Computed values

Formula  Space group  Case  Functional  Remark  Result
CsSrH3  Pm-3m  -1% uniaxial strain along [001]  DFT (r2SCAN)  without LO-TO splitting  maximum zone-center phonon frequency (no LO-TO splitting) 1090 cm^-1
TaPd6Sb  P4/mmm  -  hybrid DFT (HSE06)  -  lowest q = 0 optical phonon frequency ν_opt (minus sign if imaginary) 75.78 cm^-1
pyrite-type ZnO2  -  +2% uniaxial strain along [110]  DFT (r2SCAN)  -  cell volume per atom 9.8 Å^3/atom
monoclinic Pt2Co2GeSi3  Pm  +1.8% shear strain between [001] and [010]  r2SCAN+rVV10  -  mean density of states in a window of roughly ±0.2 eV centred on EF 0.201 states/eV per atom
tetragonal Rb2CdPbTe4  P4/nbm  -  PBEsol+D3(BJ)  doubtful: it includes the strain energy of another functional's geometry  formation energy per atom -0.54 eV/atom
Li8Se3SO16  P2  -  DFT-PBEsol  without LO-TO splitting  maximum zone-center phonon frequency (no LO-TO splitting) 1115 cm^-1
monoclinic RbAsCl4  C2  -  hybrid DFT (HSE06)  -  calculated lowest direct bandgap 4.184 eV
La2YSbP  Pmc21  -  DFT-PBEsol  -  cell volume per atom 27.4 Å^3/atom
L10 TiRh  -  -3% uniaxial strain along [001]  DFT (r2SCAN)  doubtful  E(ε) − E(0) 3.255 meV atom⁻¹
tetragonal Fe2Ru9Cu  P4/mmm  -  DFT-PBEsol  -  magnetic moment 0.07 μ_B/atom
layered perovskite Sr2VO4  -  -1% biaxial strain in the (100) plane  MACE-MPA-0 (machine-learned potential)  -  E(ε) − E(0) 1.558 meV atom⁻¹; average in-plane stress (tensile positive) -1.834 GPa
orthorhombic UGa  Cmmm  started as Cmmm  DFT (r2SCAN)  doubtful  magnetic moment 0.92 μ_B/atom